Simulation summary

We ran r²SCAN on Y3Cu2Ga4 (space group C2/m) and found that its λ_dip (reflectance) is 420 nm and its reflectance at the local minimum of the reflection spectrum is 39 %.
When Fe1 Mg1 Sc2 (space group P4/mmm) is calculated with r²SCAN, the λ_dip (reflectance) is 740 nm and the reflectance at the local minimum of the reflection spectrum is 51 %.
When neptunium dodecaboride (space group Fm3̄m) is calculated with r²SCAN, the λ_dip (reflectance) is 510 nm and the reflectance at the local minimum of the reflection spectrum is 41 %.
We ran r²SCAN on Au4 Mg1 Y1 (space group C2/m) and found that its λ_dip (reflectance) is 720 nm and its reflectance at the local minimum of the reflection spectrum is 55 %.
We ran r²SCAN on Ca2 Ga1 Mg3 (space group Cm) and found that its λ_dip (reflectance) is 520 nm and its reflectance at the local minimum of the reflection spectrum is 62 %.
When Nd1 Pd1 Sb1 (space group P6₃/mmc) is calculated with r²SCAN, the λ_dip (reflectance) is 480 nm and the reflectance at the local minimum of the reflection spectrum is 37 %.
We ran r²SCAN on Al1 Co1 Hf1 (space group P6̄2m) and found that its λ_dip (reflectance) is 400 nm and its reflectance at the local minimum of the reflection spectrum is 50 %.
We ran r²SCAN on Ba2Mg4ZnIn3 (space group P-4m2) and found that its λ_dip (reflectance) is 520 nm and its reflectance at the local minimum of the reflection spectrum is 45 %.
We ran r²SCAN+rVV10 on S1 Sb1 Y2 (space group R3̄m) and found that its λ_dip (reflectance) is 570 nm and its reflectance at the local minimum of the reflection spectrum is 27 %.
We ran r²SCAN on Mg23 Y6 Zn1 (space group Fm3̄m) and found that its λ_dip (reflectance) is 690 nm and its reflectance at the local minimum of the reflection spectrum is 64 %.
We ran r²SCAN on B1 Ni1 Rh1 (space group F4̄3m) and found that its λ_dip (reflectance) is 400 nm and its reflectance at the local minimum of the reflection spectrum is 39 %.
When MgCoAl3 (space group Pnma) is calculated with r²SCAN, the λ_dip (reflectance) is 530 nm and the reflectance at the local minimum of the reflection spectrum is 57 %.
When Cu5Zn8 (space group I-43m) is calculated with r²SCAN, the λ_dip (reflectance) is 530 nm and the reflectance at the local minimum of the reflection spectrum is 64 %.
We ran r²SCAN on ordered ScSe₀.₇₅S₀.₂₅ (space group Cmmm) and found that its λ_dip (reflectance) is 440 nm and its reflectance at the local minimum of the reflection spectrum is 9 %.
When Au2 Ca1 Zn4 (space group P4₂/mnm) is calculated with r²SCAN, the λ_dip (reflectance) is 480 nm and the reflectance at the local minimum of the reflection spectrum is 62 %.
We ran r²SCAN on Co1 Ir1 (space group I4₁/amd) and found that its λ_dip (reflectance) is 610 nm and its reflectance at the local minimum of the reflection spectrum is 63 %.
We ran r²SCAN on Hf1 Rh5 Ta2 (space group Pbam) and found that its λ_dip (reflectance) is 490 nm and its reflectance at the local minimum of the reflection spectrum is 52 %.
When Al3 Ni1 Pd2 Sc3 (space group P6̄2m) is calculated with r²SCAN, the λ_dip (reflectance) is 540 nm and the reflectance at the local minimum of the reflection spectrum is 51 %.
We ran r²SCAN on Ca1 P1 Pd3 (space group P4/nmm) and found that its λ_dip (reflectance) is 410 nm and its reflectance at the local minimum of the reflection spectrum is 44 %.
We ran r²SCAN on Ag3 Au1 Ca1 (space group I4mm) and found that its λ_dip (reflectance) is 700 nm and its reflectance at the local minimum of the reflection spectrum is 66 %.
We ran r²SCAN on Fe3 Ta1 V2 (space group P4/mmm) and found that its λ_dip (reflectance) is 550 nm and its reflectance at the local minimum of the reflection spectrum is 48 %.
When Mg1 Pt6 Sc5 (space group Immm) is calculated with r²SCAN, the λ_dip (reflectance) is 410 nm and the reflectance at the local minimum of the reflection spectrum is 21 %.
We ran r²SCAN on B2 Ir2 Sr1 (space group Fddd) and found that its λ_dip (reflectance) is 570 nm and its reflectance at the local minimum of the reflection spectrum is 40 %.
We ran r²SCAN on Cu2 Se3 (space group Fdd2) and found that its λ_dip (reflectance) is 520 nm and its reflectance at the local minimum of the reflection spectrum is 39 %.